Calculated properties

- Cr6PdRh in Pm-3: PET-OMat-S (machine-learned potential) mixing enthalpy with respect to Pm-3n Cr₃Rh and Pm-3n Cr₃Pd 0.229 meV atom⁻¹
- Cr12PdRh3 in Fm-3: revTPSS (remark: doubtful: it includes the strain energy of another functional's geometry) mixing enthalpy with respect to Pm-3n Cr₃Rh and Pm-3n Cr₃Pd 1.392 meV atom⁻¹